Computed values

| Compound | Symmetry | System | Method | E − E(R3 order, 75% unlike pairs) [meV/atom] |
|---|---|---|---|---|
| Ga₂ScAlO₆ | R3, #146 | R3 order with 100% unlike pairs | PBEsol | 1.329 |